1. CH3C(O)2CHC(CH3)O adsorbed on Ru(10-11): r2SCAN+rVV10//rev-vdW-DF2 (remark: the same calculation in rev-vdW-DF2 missed its lab check) formation energy referenced to gas-phase CH4, H2O and H2 3.57 eV
2. reaction W((CH3)3CN)(N(CH3)2)2* → W((CH3)3CN)(N(CH3)2)* + N(CH3)2* on W(110): RPBE//rev-vdW-DF2 forward barrier E_a,fwd, referenced to the adsorbed reactant 1.02 eV
3. hexagonal VSi2: r2SCAN + Boltzmann transport (remark: this method missed its lab check) EMFP at 295 K, ∥ a (ρλ product / phonon-limited resistivity) 2.59 nm, λ_c at 295 K, electron mean free path from (ρλ)_c/ρ_ph,c 4.98 nm, current-weighted electron mean free path along the a axis at 295 K 3.12 nm, electron mean free path along [001], weighted by contribution to the current, at 295 K 6.73 nm
4. α-quartz SiO2, point defect C(O), total spin moment of 1 μB in the +1 charge state and 2 μB in the 0 charge state, with a metastable structure in the +1 charge state: r²SCAN (remark: one charge is never the lowest (negative U); such energies were too low in their lab check) photon energy of vertical emission on electron capture at charge +1, if radiative 4.87 eV, E_abs for hole photoemission to the valence band from q = +1 (vertical) 1.74 eV
5. amorphous InGaZnO4 of low density (5.53 g/cm³), O atom (bonded to 1 Ga and 3 Zn; 3.28 Å from the defect) at an O vacancy (charge +2; the missing O was bonded to 2 In and 1 Ga; nearest metals In at 2.1 Å, In at 2.5 Å, Ga at 2.6 Å, Ga at 3.2 Å and Zn at 3.6 Å): r²SCAN (remark: not checked against measurements; a learned potential made the glass; includes a lasting rearrangement of the glass; without the cell's charged background, about 0.2 eV higher per unit of positive charge; with the core hole its sign may differ) O 1s binding energy shift in the initial-state approximation, relative to the O mean in the pristine film -0.51 eV, initial-state O 1s core-level binding energy shift relative to the same atom in the defect-free structure 0.14 eV
6. amorphous 1:2:1 indium-gallium-zinc oxide, O atom (bonded to 2 Ga and 1 Zn; 3.96 Å from the defect) at an O vacancy (charge 0; the missing O was bonded to 1 In and 2 Ga; nearest metals In at 1.6 Å, Ga at 1.7 Å, Ga at 2.1 Å, Ga at 3.5 Å and Ga at 3.7 Å): HSE06 on r2SCAN geometries (remark: such values missed their lab check; a learned potential made the glass) nuclear quadrupole coupling constant C_Q of ¹⁷O 3.26 MHz
7. Cl_O defect in a-Ga-Zn-O (Ga/Zn = 2/1), O site, d(Ga–O) = 1.82, 1.84 Å and d(Zn–O) = 1.95 Å in the defect-free cell: DD-PBE0 (remark: a learned potential made the glass; not checked against measurements; one site in one model; includes a lasting rearrangement of the glass) (+1/−1) CTL below the CBM 0.11 eV
8. monoclinic ZrO2 [P21/c], V(Zr)–Ti(Zr), ground-state configuration in each charge state: DD-r2SCAN (remark: not checked against measurements) Ω_rel for q = -4 with E_F at the valence-band maximum 9.5 Å3, relaxation volume of the defect with charge -4, electron chemical potential at the CBM 8.2 Å3, formation energy shift per percent of tensile biaxial (001) strain, q = -4, at E_F = E_V -169 meV/%, dE_f/dε (uniaxial stress ∥ [100], tensile ε > 0, q = -4, E_F = E_VBM) -204 meV/%